Calculated properties

When Mo2S3Se in P21/m (+2.4% biaxial strain in the (001) plane) is calculated with r2SCAN+D3(BJ), the strain energy is 16.77 meV/atom and the average in-plane stress (tensile positive) is 6.002 GPa.

When Ag3Cu2Au3 in P-4m2 ((001) plane strained biaxially by +3%) is calculated with EAM (force field), the strain energy is 7.577 meV/atom and the average in-plane stress (tensile positive) is 2.255 GPa.

We ran DFT-PBE on baddeleyite-type TaNO (uniaxial ε_[100] = +3%, ε_⊥ = 0) and found that its strain energy is 12.23 meV/atom and its σ (uniaxial, tension positive) is 12.00 GPa.

When TiSiO4 in P-6m2 (under uniaxial strain of +1% in the [1-100] direction) is calculated with rigid-ion Morse (force field), the strain energy is 0.604 meV/atom and the σ (uniaxial, tension positive) is 0.986 GPa.

When TlZr2C in P63/mmc ((11-20) plane strained biaxially by +1.5%) is calculated with PET-OMAD-S (machine-learned potential), the strain energy is 5.761 meV/atom and the average in-plane stress (tensile positive) is 3.361 GPa.

We ran PET-MAD-S 1.6+D3(BJ) (machine-learned potential) on perovskite CdCsF3 (under uniaxial strain of -2% in the [110] direction) and found that its strain energy is 1.576 meV/atom and its σ (uniaxial, tension positive) is -1.396 GPa.

We ran DFT-r2SCAN on NbK3O8 in I-42m ((100) plane strained biaxially by +1.2%) and found that its strain energy is 0.601 meV/atom and its average in-plane stress (tensile positive) is 0.879 GPa.

We ran PET-OMat-S (machine-learned potential) on 21R-SiC in R3m (-0.8% biaxial strain in the (10-10) plane) and found that its strain energy is 2.287 meV/atom and its average in-plane stress (tensile positive) is -4.406 GPa.

When SnCSi6 in P-42m (+1.5% uniaxial strain along [001]) is calculated with rSCAN, the strain energy is 1.455 meV/atom and the σ (uniaxial, tension positive) is 1.803 GPa.

We ran PET-OMat-S+D3(BJ) (machine-learned potential) on Al5P3As2 in I-4m2 ((110) plane strained biaxially by -1.5%) and found that its strain energy is 3.596 meV/atom and its average in-plane stress (tensile positive) is -1.829 GPa.

We ran GFN1-xTB (tight binding) on SnGeSi4 in P3m1 (under uniaxial strain of -0.75% in the [1-100] direction) and found that its strain energy is 0.358 meV/atom and its σ (uniaxial, tension positive) is -0.643 GPa.

When Na12Au2CuAgO8 in Amm2 (-3% biaxial strain in the (001) plane) is calculated with DFT-PBE, the strain energy is 9.866 meV/atom and the average in-plane stress (tensile positive) is -3.071 GPa.

We ran rigid-ion Morse (force field) on NiO in R-3m (+3% uniaxial strain along [11-20], other dimensions held) and found that its strain energy is 8.317 meV/atom and its σ (uniaxial, tension positive) is 9.327 GPa.

We ran MACE-MPA-0 (machine-learned potential) on Ti2NbVN4 in R3m (-3% biaxial strain in the (10-10) plane) and found that its strain energy is 22.45 meV/atom and its average in-plane stress (tensile positive) is -13.02 GPa.

When AlGaIn2N4 in P3m1 ((0001) plane strained biaxially by -0.8%) is calculated with GFN1-xTB (tight binding), the strain energy is 0.950 meV/atom and the average in-plane stress (tensile positive) is -1.297 GPa.

When 2H-AlP (under uniaxial strain of +1% in the [11-20] direction) is calculated with GFN1-xTB (tight binding), the strain energy is 0.668 meV/atom and the σ (uniaxial, tension positive) is 0.972 GPa.

When a 2D sheet of Sb2Se2Te (uniaxial ΔL/L_0 = +1.5% along the in-plane direction orthogonal to a shortest lattice vector) is calculated with DFT-PBE, the strain energy is 1.134 meV/atom and the 2D uniaxial stress σ (positive in tension) is 0.842 N/m.

We ran MACE-MPA-0 (machine-learned potential) on NiCo4Fe5 in R-3m ((0001) biaxial strain, ε_∥ = +2.25%, ε_⊥ = 0) and found that its strain energy is 17.30 meV/atom and its average in-plane stress (tensile positive) is 10.06 GPa.

When SnHfSe4 in P-3m1 ((0001) plane strained biaxially by -0.8%) is calculated with MACE-MPA-0+D3(BJ) (machine-learned potential), the strain energy is 1.267 meV/atom and the average in-plane stress (tensile positive) is -1.030 GPa.

When RuTaO4 in P21/c (under uniaxial strain of +2.4% in the [001] direction) is calculated with MACE-MPA-0 (machine-learned potential), the strain energy is 4.947 meV/atom and the σ (uniaxial, tension positive) is 6.302 GPa.

We ran DFT-PBEsol on Chevrel phase CaMo6S8 (uniaxial ε_[0001] = +1.6%, ε_⊥ = 0) and found that its strain energy is 2.950 meV/atom and its σ (uniaxial, tension positive) is 3.429 GPa.

When ZnCdSSe in P3m1 ((0001) biaxial strain, ε_∥ = +2%, ε_⊥ = 0) is calculated with CHGNet 0.3.0 (machine-learned potential), the strain energy is 7.027 meV/atom and the average in-plane stress (tensile positive) is 2.079 GPa.

We ran DFT-PBE on Fe2Co2N in P4/mmm (-2.4% biaxial strain in the (001) plane) (remark: doubtful) and found that its strain energy is 16.71 meV/atom.

We ran DFT-PBEsol on Ti3HfO8 in C2/m ((001) biaxial strain, ε_∥ = +3.6%, ε_⊥ = 0) and found that its strain energy is 44.08 meV/atom and its average in-plane stress (tensile positive) is 16.83 GPa.

When NbTaLi2O6 in C2 ((001) plane strained biaxially by -2.25%) is calculated with MACE-MPA-0 (machine-learned potential), the strain energy is 9.448 meV/atom and the average in-plane stress (tensile positive) is -5.556 GPa.

We ran DFT-PBE on Al2Sc5N7 in R-3m (under uniaxial strain of -1% in the [0001] direction) and found that its strain energy is 1.489 meV/atom and its σ (uniaxial, tension positive) is -4.281 GPa.

We ran GFN1-xTB (tight binding) on a 2D sheet of Pt3SnS2Se6 (+1.6% uniaxial strain along the shortest lattice vector) and found that its strain energy is 1.582 meV/atom and its 2D uniaxial stress σ (positive in tension) is 0.824 N/m.

We ran PET-OMat-S (machine-learned potential) on AlGaBP3 in C2221 ([010]–[001] shear strain: +3%) and found that its strain energy is 3.897 meV/atom and its shearing stress is 2.397 GPa.

When ZrHf4N5 in R-3m ((0001) plane strained biaxially by -1.5%) is calculated with PET-MAD-S 1.6 (machine-learned potential), the strain energy is 5.898 meV/atom and the average in-plane stress (tensile positive) is -5.401 GPa.

When B20 MnSi in P213 ((001) plane strained biaxially by +1%) is calculated with MACE-MPA-0 (machine-learned potential), the strain energy is 2.751 meV/atom and the average in-plane stress (tensile positive) is 3.681 GPa.

When SrBa2Si6 in P-3m1 ((10-10) biaxial strain, ε_∥ = +1.5%, ε_⊥ = 0) is calculated with PET-OMAD-S (machine-learned potential), the strain energy is 3.809 meV/atom and the average in-plane stress (tensile positive) is 1.694 GPa.

When Al2Ga2AsSb3 in R3m ((0001) biaxial strain, ε_∥ = -1.5%, ε_⊥ = 0) is calculated with DFT-PBEsol, the strain energy is 5.597 meV/atom and the average in-plane stress (tensile positive) is -2.166 GPa.